Computed values

Formula; Method; Distance to the nearest Nb atom (at the easiest hop's saddle) [Å]; Height above the clean surface's outermost atom (at the easiest hop's saddle) [Å]; Bader charge (at the easiest hop's saddle) [e]; Magnitude of its Hirshfeld spin moment (at the easiest hop's saddle) [μB]
individual S atom on the (110) surface of Nb; r²SCAN+rVV10; 2.39; 1.78; -1.04; 0.00